DFT results

Crystal  Space group  Theory  Result
La$_6$GeSb$_2$  Amm2  r²SCAN  lattice constant a 4.538 Å; lattice constant b 14.86 Å; lattice constant c 8.543 Å; density 6.627 g/cm³; mean distance to the nearest neighbour 3.155 Å
TiAg$_2$Al  Fm-3m  PET-OMat-S (machine-learned potential)  lowest optical phonon at the zone centre (negative if imaginary) 110.2 cm⁻¹